DFT results

Formula  Space group  Case  Theory  Remark  Eigenvalue of A(²⁹Si) closest to zero [MHz]  ²⁹Si principal hyperfine coupling constant (intermediate in magnitude) [MHz]  Largest-magnitude principal component of A(²⁹Si) [MHz]
4H-SiC  P6₃mc, hexagonal  aluminum-beryllium pair (Al_Si–Be_Si), 4H polytype, charge -1, spin 1, on the hexagonal site of Si and the hexagonal site of Si, about C1 symmetry, nucleus: Si with 4 C at 1.84 to 1.90 Å, 1.87 Å from the atom with the most spin  HSE06  the ground state is unsure; the isotropic part lacks core polarization  12.2  13.3  14.1
zircon-type HfSiO₄  -  titanium-yttrium pair (Ti_Hf–Y_Hf), charge 0, spin 1/2, about C1 symmetry, nucleus: Si with 4 O at 1.61 to 1.67 Å, 3.22 Å from the atom with the most spin  HSE06  the isotropic part lacks core polarization  14.1  16.1  16.2
diamond cubic Si  Fd-3m  Au on Si's site next to Bi on Si's site, charge +1, spin 3/2, about C3v symmetry, nucleus: Si with 4 Si at 2.35 to 2.36 Å, 5.92 Å from the atom with the most spin, mean of 6 alike  HSE06  the ground state is unsure; the isotropic part lacks core polarization  -4.11  -4.25  -8.67
zinc-blende SiGe  F-43m  Fe on Si's site, an ordered alloy, charge 0, spin 2, about C3v symmetry, nucleus: Si with 4 Ge at 2.38 to 2.41 Å, 3.96 Å from the atom with the most spin, mean of 6 alike  HSE06  the isotropic part lacks core polarization  -3.91  -4.19  -7.00
β-Si₃N₄  -  substitutional niobium on the silicon site (Nb_Si), charge 0, spin 1/2, about Cs symmetry, nucleus: Si with 4 N at 1.69 to 1.77 Å, 2.97 Å from the atom with the most spin  HSE06  the isotropic part lacks core polarization  -40.9  -41.5  -45.7